DFT results

r²SCAN+rVV10 run on Co3CuGa4 in P4/mmm finished: maximum on-site magnetic moment = 0.80 Bohr magnetons, magnetization = 0.00 T, absolute value of the spin polarization at EF = 0.00 %
DFT (r2SCAN) run on Pd2AuGa in P4/mbm finished: ΔEf = -0.45 eV/atom
DFT (r2SCAN) run on Hf2Ta4Rh7GeSb5Te in P1 finished: V/N = 20.3 Å³ per atom
DFT (PBEsol) run on K2HfSi3O9 in P63/m finished: bulk modulus K = 65 GPa
DFT (r2SCAN) run on κ-Hf9W4S(20-21) surface finished: surface energy σ = 2.19 J/m2
DFT (r2SCAN) run on NiGa2(211) surface in I4/mmm, non-spin-polarized finished: surface energy σ = 1.38 J/m2
the study of a defect (r²SCAN, against HSE06's band edges) run on half-Heusler ScRhTe, H at an interstitial site (H_i) finished: E_form (mid-gap Fermi level, growth conditions favoring the defect) = 1.76 eV
DFT (r2SCAN) run on SrMg2F6 in P-31m finished: elastic shear modulus = 34 GPa, E-modulus = 87 GPa